According to r2SCAN, Sc2Ba2O5 (space group P4/mmm) has a formation energy of -3.4 eV per atom.
According to r2SCAN, PdCo4S8 (space group C2/m) has a formation energy of -0.4 eV per atom.